DFT results

Compound  Space group  Case  experiment  Functional  Computed band gap [eV]
Hf₆AuAs₂  P6̄2m  (101̄0) facet, 19.3 Å thick  -  HSE06  0.0
La₂C₂O  -  (010) slab, about 9 Å thick, orientation given in the ordered crystal's axes, with silicon in place of the outermost carbon  -  HSE06  0.0
HfOsAs  P6̄2m  (101̄0) facet, 5.6 Å thick  bulk HfOsAs (C22 (Fe2P type), P-62m): band gap 0 eV (a metal, no gap)  PBEsol  0.0
KLaZrSnO₆  I4̄  -  -  TPSS  4.1
TiCr2  -  (10-10) film, about 8 Å thick, with Mo for the outermost Cr  -  optPBE-vdW  0.0
Ca₂ScIn₃O₈  Cm  -  -  evGW@r²SCAN  4.6
ordered Rb₀.₅Na₀.₅PbSb  Cm  -  -  r²SCAN  0.3
ScZrP₂  P4/mmm  (110) facet, 10.5 Å thick  -  HSE12s  0.0
Ra2Sn  Fm-3m  (111) surface, 9.8 Å film  -  HSE06  0.2
NaYSSe  R3m  (112̄0) facet, 6.0 Å thick  -  HISS  2.8
BaCu2GaS4  I-42m  -  -  HSE12  0.0
ScCl  R-3m  -  -  r²SCAN+D3(BJ)  0.0
Ni₂AuSn₄  R3̄m  (112̄0) facet, 6.3 Å thick  -  r²SCAN+rVV10  0.0
Ca₃SeC₃  P6̄m2  (112̄0) facet, 8.1 Å thick  -  sX-LDA  1.0
Ni₄ZnAl  C2/m  (100) facet, 15.3 Å thick  -  HSE06  0.0
Ca₄In₃  R3̄  (112̄0) facet, 14.5 Å thick  -  optPBE-vdW  0.0